Computed values

1. Y5Ir2Bi (I4/mcm): r²SCAN total spin moment (SOC included) 0.42 μB per formula unit
2. BBaIr₂P (I4mm): r²SCAN wavelength of the dip in R(λ) 490 nm, reflectance R(λ_dip) 33 %
3. HfNbNi₁₄ (P4/mmm): r²SCAN site-resolved magnetic moment (Hf) -0.06 Bohr magnetons, site-resolved magnetic moment (Nb) -0.10 Bohr magnetons
4. Al₃C₃Mo₄Sc₂ (Cmcm): r²SCAN real part of the dielectric function at 633 nm 0.16, optical dielectric constant (imaginary part, 633 nm) 19